DFT results

- ZnCd2MgSe4 (Pm), external pressure of 2 GPa: r²SCAN longest Mg bond length in the first coordination shell 2.587 angstrom, ΔV/V -3.427 %
- high-pressure clinoenstatite (MgSiO3) (C2/c), at 8 GPa: HSE longest Mg bond length in the first coordination shell 2.205 angstrom, ΔV/V -6.034 %
- Pb2ZnMgBr8 (C2/m), under uniaxial strain of -3% in the [010] direction: r²SCAN+D3(BJ) longest Mg bond length in the first coordination shell 2.708 angstrom, average strain perpendicular to the loading direction 0.657 %
- Cu3Rh2IrMg6 (C2/m), external pressure of 3 GPa: r²SCAN longest Mg bond length in the first coordination shell 3.132 angstrom, ΔV/V -2.611 %
- Ti2Mg2SrO7 (Imm2), under uniaxial strain of -1% in the [100] direction: r²SCAN longest Mg bond length in the first coordination shell 2.220 angstrom, average strain perpendicular to the loading direction 0.389 %
- Zn2CdMgO4 (Cmmm): GGA-PBEsol longest Mg bond length in the first coordination shell 2.092 angstrom
- HfMgSiO5 (Cc), external pressure of 12 GPa: r²SCAN longest Mg bond length in the first coordination shell 2.074 angstrom, ΔV/V -8.623 %